Simulation summary

According to r2SCAN+D3(BJ), Hf₂Zr₂RuRh₃ in Amm2, orthorhombic (1:1 superlattice) has an average volume per atom of 17 Å3/atom.
According to DFT-r2SCAN, TaAl2 in Pnma has a cell length a of 5.671 Å, a lattice parameter b of 3.827 Å, a unit-cell edge length c of 8.845 Å, a volumetric mass density of 8.129 g/cm^3, a mean nearest-neighbour distance of 2.685 Å and an average distance from Al to its 12 nearest neighbors of 2.834 Å.
At the DFT-PBEsol level, KErO₂ in R3̄m, rhombohedral shows a spin polarization near the Fermi level of -100 % and a largest atomic spin magnetic moment of 2.808 μ_B.
According to r2SCAN-L, Ir3SiGe in P2/m (1 + 1 superlattice) (remark: doubtful: it includes the strain energy of another functional's geometry) has an E_f of -0.3 eV atom⁻¹.